First-principles data

With SCAN, we obtain for CdAu3 in I4/mmm, no. 139 (+2% uniaxial deformation along [110]) a calculated bandgap energy of 0.00 eV.
Calculations on Ni2PtFe2Mn in P4mm, no. 99 (under biaxial strain of +2% in the (001) plane) with DFT (LDA) (remark: doubtful) yield a calculated bandgap energy of 0.00 eV.
With M11, we obtain for Cu2SiSe3 in P21/c, no. 14 (under biaxial strain of +0.75% in the (001) plane) (remark: doubtful: the k-points may have missed a band edge, or a crossing of bands) a calculated bandgap energy of 6.51 eV.
With DFT-HSE06, we obtain for Al3InP4 in Amm2, no. 38 (under biaxial strain of +1% in the (100) plane) a calculated bandgap energy of 2.02 eV.
Calculations on AlCdPdHf in F-43m, no. 216 with DFT-HSE06 yield a calculated bandgap energy of 0.00 eV.
Calculations on Al5SeS4 in Immm (on the lattice of Sc5SeS4) with DFT (LDA) yield a calculated bandgap energy of 0.00 eV.
Calculations on AgYSi in P-62m, no. 189 (at the lattice parameters of LuAgSi) with DFT (LDA) yield a calculated bandgap energy of 0.00 eV.
With DFT-HSE06, we obtain for BiUTe in P4/nmm, no. 129 (under biaxial strain of +1% in the (001) plane) a calculated bandgap energy of 0.00 eV.
With DFT-HSE06, we obtain for FeBr3 in R-3 (at 2 GPa) a calculated bandgap energy of 2.27 eV.
Calculations on SnRb2SeTe in P21/m, no. 11 with r2SCAN50 yield a calculated bandgap energy of 3.08 eV.
With MVS, we obtain for CdAg3 in P63/mmc (+1.5% biaxial strain in the (0001) plane) a calculated bandgap energy of 0.00 eV.
With DFT-HSE06, we obtain for SnAl2C in R-3m (on the lattice of GaAl2C) a calculated bandgap energy of 0.00 eV.